[r2SCAN+rVV10] α-cristobalite SiO2 (101) with silanol number α_OH = 4.9 nm⁻² (single silanols), Si atom (in H3O2Si; bonded to 2 H and O, and to O of the surface) of the adsorbed product of the step O-SiH3* + H2O2 → O-SiH2(OOH)* + H2 (earlier: SiH3(NiPr2) binds at O-H and loses NiPr2 as HNiPr2), θ = 0.61 nm⁻² (remark: the product may have lower forms): silicon–hydrogen bond length = 1.48 Å, silicon–oxygen bond length = 1.66 Å, interatomic distance of the Si-O bond (adsorbate to substrate) = 1.62 Å, vertical position with respect to the top non-H surface atom prior to adsorption = 1.3 Å